{"compound": "decomposition of H₂O* to OH* + H* over Rh(211) in the presence of coadsorbed cyclopentadienyl (Cp) at 1.7 nm⁻²", "system": "cell cross-section 1.78 nm^2", "method": "RPBE//rev-vdW-DF2", "remark": "the search may have missed a lower arrangement of the layer", "activation barrier from the adsorbed reactant [eV]": 0.80, "reverse activation barrier from the separately adsorbed products [eV]": 1.25}
{"compound": "elementary step C₂H₅* + * → C₂H₄* + H* on Ir(100)", "method": "RPBE//rev-vdW-DF2", "activation barrier from the adsorbed reactant [eV]": 0.40}
{"compound": "reaction Ru(Me-amd)2(CO)2* → Ru(Me-amd)2(CO)* + CO* on Ru(0001) precovered with 4.4 C2H5 per nm²", "system": "1.59 nm² cell, Me-amd: N,N'-dimethylacetamidinate", "method": "RPBE//rev-vdW-DF2", "remark": "the layer rearranges into a higher form than its reference, and a lower one may exist; the barrier may be too high, as the path starts above the reactants' lowest state; the search may have missed a lower arrangement of the layer; the reactant is unbound in this method, so this means little", "activation barrier from the adsorbed reactant [eV]": 0.45}
{"compound": "reaction MoCp(CO)2(NO)* → MoCp(CO)2* + NO* on Mo(110) precovered with 11.4 O per nm²", "system": "cell cross-section 1.75 nm^2", "method": "optB88-vdW//rev-vdW-DF2", "remark": "the same calculation in rev-vdW-DF2 missed its lab check on clean surfaces' barriers; the layer rearranges into a higher form than its reference, and a lower one may exist; the layer has a lower arrangement that the search missed", "activation barrier from the adsorbed reactant [eV]": 0.87}
{"compound": "cleavage of SiHCl₃* into SiHCl₂* and Cl* on NiSi(111) with Ni/Si termination and 1.9 preadsorbed Cp per nm²", "system": "cell cross-section 1.54 nm^2", "method": "r²SCAN+rVV10//rev-vdW-DF2", "remark": "the same calculation in rev-vdW-DF2 missed its lab check on clean surfaces' barriers; the surface itself rearranges; the layer rearranges into a higher form than its reference, and a lower one may exist; a lower path, on which other bonds change too, may exist; the saddle is mainly another motion than the bond's breaking", "activation barrier from the adsorbed reactant [eV]": 0.99, "reverse activation barrier from the separately adsorbed products [eV]": 2.79, "energy of the transition state relative to the gas-phase reactant [eV]": 0.51}
{"compound": "reaction Al(acac)I* → AlI* + acac* on Al/Cu-terminated θ-CuAl2(101)", "system": "acac: acetylacetonate", "method": "rev-vdW-DF2", "remark": "this method missed its lab check", "activation barrier from the adsorbed reactant [eV]": 1.22}
{"compound": "cleavage of Si₂Cl₆* to 2 SiCl₃* on Si-terminated C54-TiSi₂(111) at 3.7 CH₃CH(CH₃)O nm⁻² precoverage", "system": "cell cross-section 1.36 nm^2", "method": "optB88-vdW//rev-vdW-DF2", "remark": "the same calculation in rev-vdW-DF2 missed its lab check on clean surfaces' barriers; the surface itself rearranges; the barrier may be too high, as the path starts above the reactants' lowest state; the layer rearranges into a higher form than its reference, and a lower one may exist; only an estimate, as no saddle converged", "activation barrier from the adsorbed reactant [eV]": 1.81}
{"compound": "cleavage of hydrogen from surface-bound C₂H₄, with CH₂CH and H both staying adsorbed, on NiAl(100) terminated by aluminum", "method": "r²SCAN+rVV10//rev-vdW-DF2", "remark": "the same calculation in rev-vdW-DF2 missed its lab check", "activation barrier from the adsorbed reactant [eV]": 1.34, "energy of the transition state relative to the gas-phase reactant [eV]": -0.59}
{"compound": "SiH₃N(CH₃)₂(ads) → N(CH₃)₂(ads) + SiH₃(ads) on Si-terminated MoSi₂(112) (tetragonal phase) precovered with 1.8×10¹⁴ C₆H₆ per cm²", "system": "cell cross-section 1.65 nm^2", "method": "r²SCAN+rVV10//rev-vdW-DF2", "remark": "the same calculation in rev-vdW-DF2 missed its lab check on clean surfaces' barriers; an adsorbed state may be short-lived; the barrier may be too high, as the path starts above the reactants' lowest state; the surface itself rearranges", "activation barrier from the adsorbed reactant [eV]": 1.14}
{"compound": "the reaction SiH2Cl2* → SiHCl2* + H* on Si-terminated CoSi2(111) precovered with 3.4 (EtCp) per nm²", "system": "1.49 nm² cell", "method": "r²SCAN+rVV10//rev-vdW-DF2", "remark": "the same calculation in rev-vdW-DF2 missed its lab check on clean surfaces' barriers; the layer has a lower arrangement that the search missed; the barrier may be too high, as the path starts above the reactants' lowest state; DFT didn't follow the whole path", "activation barrier from the adsorbed reactant [eV]": 1.07, "energy of the transition state relative to the gas-phase reactant [eV]": 0.66}
{"compound": "surface reaction CH₂NH_ads → CHNH_ads + H_ads on RuAl(110), Al/Ru termination", "method": "RPBE//rev-vdW-DF2", "activation barrier from the adsorbed reactant [eV]": 0.04, "energy of the transition state relative to the gas-phase reactant [eV]": -1.00}
{"compound": "CH₃CCH* → CH₂CCH* + H* step on the (001) face of Al/Cu-terminated η2-CuAl, indexed with b < c < a", "method": "optB88-vdW//rev-vdW-DF2", "remark": "the same calculation in rev-vdW-DF2 missed its lab check; the barrier may be too low, as DFT didn't follow the whole path", "activation barrier from the adsorbed reactant [eV]": 1.17, "energy of the transition state relative to the gas-phase reactant [eV]": -0.89}